According to DFT (LDA), In2Ga2ZnCuO8 [Pm] has a calculated band-gap energy of 0.00 eV.
According to M06-SX, ZnMnSc₆N₂ [#155] has a calculated band-gap energy of 0.00 eV.